* CsCl-type AuLi [Pm-3m]: r2SCAN magnetic moment 0.0 μB per atom
* FeMnBa2O6 [Fm-3m]: r2SCAN+U density 6.42 g/cm³, energy above competing phases 85 meV/atom, states at Fermi level 0.42 per eV per atom
* Zr Σ7(21-30) with two Re: VASP (PBEsol) work of separation 3.41 J/m², segregation energy -1.59 eV per solute
* HgPtBa(1 0 0) surface [P4/nmm]: r2SCAN surface energy 0.5 J/m²
* Mo2ZnS7 [P-42_1m]: HSE06 theoretical least direct gap 2.11 eV
* Sn2NpGe [P4/mmm]: r2SCAN density 9.66 g/cm³, cohesive energy 4.01 eV/atom, states at Fermi level 0.619 per eV per atom
* Ag2PdRhBa4 [Pm]: r2SCAN formation energy -0.3 eV per atom
* NdMg2Ni [Cmcm]: r2SCAN formation energy -0.2 eV per atom